compound	symmetry	case	method	remark	maximum zone-center phonon frequency (no LO-TO splitting) [cm-1]
ZrTiAs	I4/mmm	P = 5 GPa	MACE-MPA-0 (machine-learned potential)	without LO-TO splitting	316
Ti6Mn3Al2Tl	Cmmm	in the Ti6Mn3TlIn2 lattice	r2SCAN	without LO-TO splitting	306
Al8P5Sb3	Pm	(010) in-plane biaxial strain of +1.5%	r2SCAN	without LO-TO splitting	436
KZrF5	Immm	-	SG4	without LO-TO splitting	590